DFT results

With PBEsol, we obtain for IrCo6Pt [P-6m2, #187] a net magnetic moment μ of 1.32 μB per atom.

Calculations on ZrCuAl [Imma] with LDA (remark: doubtful: a missing or small moment may come from starting with too little spin, or none) yield a net magnetic moment μ of 0.00 μB per atom.

Calculations on Cu2CoCl4 [I-42m, #121] with r2SCAN yield a net magnetic moment μ of 0.43 μB per atom.

With r2SCAN, we obtain for Gd2Co2B3C [P1, #1] (under 3 GPa pressure) a net magnetic moment μ of 1.84 μB per atom.